Calculated properties

## MnCoSi2 (P21), pair: Co Mn
PET-OMATPES, in a cluster expansion on structures that the potential relaxed and DFT didn't results
anti-site defect concentration at T = 1000 K (MLIP-trained CE): 50 %
cluster-expansion ordering energy based on a machine-learned interatomic potential: -3 meV/atom